{"formula": "Cs2Dy2Se3S", "sg": "P3m1", "xc": "r²SCAN+rVV10", "electrons per atom (filled shells, Cs 5p)": 6.0, "band centre from the valence band top (filled shells, Cs 5p) [eV]": -8.34, "electrons per atom (filled shells, Dy 5d)": 1.8, "electrons per atom (filled shells, Se 4p)": 4.9, "band centre from the valence band top (filled shells, Se 4p) [eV]": -1.50, "electrons per atom (filled shells, S 3p)": 4.9}
{"formula": "CoNiZn6", "sg": "I4/mmm", "xc": "DFT-r2SCAN", "mean Bader basin volume (Co) [Å³]": 12.4, "mean Bader basin volume (Ni) [Å³]": 12.7, "mean Bader basin volume (Zn) [Å³]": 13.0}
{"formula": "WFeRh2", "sg": "I4/mmm", "xc": "DFT-r2SCAN", "calculated band gap with spin-orbit coupling [eV]": 0.00}
{"formula": "LiPu2Cl8", "sg": "C2/m", "xc": "r²SCAN+rVV10", "calculated band gap with spin-orbit coupling [eV]": 0.00}
{"formula": "AlC4N2H4Br3", "sg": "C2/c", "xc": "r²SCAN + SOC", "valence spin splitting [meV]": 0.00, "valence spin splitting coefficient α [eV Å]": 0.00, "conduction spin splitting [meV]": 0.00, "conduction spin splitting coefficient α [eV Å]": 0.00}
{"formula": "LiY4ZnAl2", "sg": "R-3m", "xc": "DFT-r2SCAN", "volume [Å³/atom]": 23.8}
{"formula": "Ti3TaRh4", "sg": "Pmma", "xc": "DFT-r2SCAN", "formation energy [eV/atom]": -0.70}
{"formula": "Ba3CeTh2As6", "sg": "C2/m", "xc": "r²SCAN+rVV10", "field gradient Vzz (Th) [×10²¹ V/m²]": 8.20, "field gradient's asymmetry (Th)": 0.01, "quadrupole coupling size (Th) [MHz]": 617, "highest NQR line (Th) [MHz]": 185}
{"formula": "Tl3POS3", "sg": "P63", "xc": "r²SCAN+rVV10 shifted to the HSE06 gap", "refractive index at long wavelengths": 2.40, "electronic permittivity": 5.75, "refractive index at 589 nm": 2.56, "birefringence at long wavelengths": 0.068, "birefringence at 589 nm": 0.084, "onset of direct absorption at 1 per μm [eV]": 3.14}
{"formula": "ScRu3C", "sg": "Pm-3m", "xc": "DFT-r2SCAN", "states at the Fermi level [per eV per atom]": 0.46}
{"formula": "Nb3Ni5Sb5", "sg": "C2", "xc": "DFT-r2SCAN", "elastic constant (C46) [GPa]": -1.6}
{"formula": "K6BrCl5", "sg": "C2/m", "xc": "r²SCAN + SOC", "valence split off energy [eV]": 0.30, "valence spin splitting [meV]": 0.00, "valence spin splitting coefficient α [eV Å]": 0.00, "conduction spin splitting [meV]": 0.00, "conduction spin splitting coefficient α [eV Å]": 0.00}
{"formula": "Sr6Ag2Al", "sg": "Fmmm", "xc": "DFT-r2SCAN", "reflectance (450 nm) [%]": 38, "reflectance (550 nm) [%]": 69, "reflectance (633 nm) [%]": 70, "reflectance (650 nm) [%]": 70}
{"formula": "Cs2GeP4O13", "sg": "P-1", "xc": "r²SCAN shifted to the HSE06 gap", "onset of direct absorption at 1 per μm [eV]": 6.84, "calculated onset above band gap [eV]": 0.31, "onset of direct absorption at 10 per μm [eV]": 7.55, "direct absorption at 589 nm [per μm]": 0.00, "efficiency of an ideal solar cell 0.5 μm thick by direct absorption [%]": 0.0}
{"formula": "Hg2GaBr", "sg": "P21/m", "xc": "r²SCAN+rVV10", "permittivity at 633 nm (ε1)": 19, "permittivity at 633 nm (ε2)": 17}
{"formula": "Y2TiS5", "sg": "Pnma", "xc": "DFT-r2SCAN", "electrons per atom (filled shells, Y 4d)": 1.8, "electrons per atom (filled shells, Ti 3d)": 2.6, "band centre from the valence band top (filled shells, Ti 3d) [eV]": -2.72, "electrons per atom (filled shells, S 3p)": 4.7, "band centre from the valence band top (filled shells, S 3p) [eV]": -2.83}
{"formula": "Ba2UO2(PO4)2", "sg": "C2/m", "xc": "r²SCAN shifted to the HSE06 gap", "refractive index at long wavelengths": 1.72, "electronic permittivity": 2.96, "refractive index at 589 nm": 1.74, "birefringence at long wavelengths": 0.084, "birefringence at 589 nm": 0.079, "Abbe number": 44}
{"formula": "NaIn(IO3)4", "sg": "P21/c", "xc": "r²SCAN+rVV10", "quadrupole coupling size (In) [MHz]": 85.6, "highest NQR line (In) [MHz]": 13.6}
{"formula": "Ca3Ag2Ge4", "sg": "C2/m", "xc": "DFT-r2SCAN", "mean Bader charge (Ca) [e]": 1.39, "mean Bader charge (Ag) [e]": -0.45, "mean Bader charge (Ge) [e]": -0.82}
{"formula": "InAlO3", "sg": "Pnma", "xc": "DFT-r2SCAN", "bulk over shear modulus": 1.86, "longitudinal sound speed [km/s]": 7.66, "transverse sound speed [km/s]": 4.28, "mean sound speed [km/s]": 4.77, "Debye temperature [K]": 663, "minimum lattice thermal conductivity [W/(m K)]": 2.0}
{"formula": "Mg(H2SO4)2(HSO4)2", "sg": "P21/c", "xc": "r²SCAN + SOC", "valence spin splitting [meV]": 0.00, "valence spin splitting coefficient α [eV Å]": 0.00, "conduction spin splitting [meV]": 0.00, "conduction spin splitting coefficient α [eV Å]": 0.00}
{"formula": "SrCa3S4", "sg": "P4/mmm", "xc": "DFT-r2SCAN", "field gradient Vzz (Sr) [×10²¹ V/m²]": 2.31, "field gradient's asymmetry (Sr)": 0.00, "quadrupole coupling size (Sr) [MHz]": 17.0, "highest NQR line (Sr) [MHz]": 2.84}
{"formula": "LiTlTmCl5", "sg": "C2/c", "xc": "r²SCAN+rVV10", "nearest neighbours (Li–Cl) [Å]": 2.34, "nearest neighbours (Tm–Cl) [Å]": 2.58, "nearest neighbours (Tl–Cl) [Å]": 3.13}
{"formula": "Sc3Mg2Rh", "sg": "Cmmm", "xc": "DFT-r2SCAN", "interband ε2 (3 eV)": 9.3, "interband ε2 (5 eV)": 7.8}